DFT results

* CsYMnTe3 [Cmcm, #63]: r2SCAN+rVV10 mean Bader basin volume (Cs) 39.2 Å³, mean Bader basin volume (Y) 16.3 Å³, mean Bader basin volume (Mn) 16.1 Å³, mean Bader basin volume (Te) 48.4 Å³
* FeNiRh6 [P4/mmm, #123]: r2SCAN interband ε2 (0.5 eV) 141, interband ε2 (0.75 eV) 95, interband ε2 (1 eV) 80, interband ε2 (1.25 eV) 50, interband ε2 (1.5 eV) 45, interband ε2 (2 eV) 34
* Sr2Cu3AuSn4 [P-4m2, #115]: r2SCAN width of hyperbolic range 0.00 eV, mean interband ε2 from 800 to 2500 nm 27
* Y4MgRh2Cu [P4/mmm]: r2SCAN volume 22 Å³ per atom
* Ca4CdSe5 [R-3m, #166]: r2SCAN+rVV10 hole mass (in the ab plane) 0.71 m_e, hole mass (along c) 0.89 m_e
* LaSc2Ru [P4/mmm, #123]: r2SCAN absorption of a small sphere in water (400 to 700 nm) 18 μm²/μm³, absorption of a small sphere in water (700 to 1350 nm) 4.6 μm²/μm³
* Ga5Ge [Cmmm, #65]: r2SCAN density 6.44 g/cm³
* C6H5BrN2 [P21/c, #14]: r2SCAN+rVV10 electrons per atom (filled shells, C 2p) 2.5, band centre from the valence band top (filled shells, C 2p) -5.35 eV, electrons per atom (filled shells, H 1s) 0.6, band centre from the valence band top (filled shells, H 1s) -6.51 eV, electrons per atom (filled shells, N 2p) 3.2, band centre from the valence band top (filled shells, N 2p) -4.81 eV